How well do first-principles methods describe Pd2Al (Pnma)?

Density. In the lab it is 9.339 g/cm³ (X-ray). Calculations give 9.18 g/cm³ with rev-vdW-DF2, 9.26 g/cm³ with r²SCAN and 8.998 g/cm³ with PBE.